Calculations on Ce1 Si2 (P6/mmm) with r2SCAN meta-GGA yield a magnetic moment per atom of 0.00 μB/atom. With r²SCAN+D4, we obtain for Br1 I3 Nb1 (P1̄) a magnetic moment per atom of 0.00 μB/atom.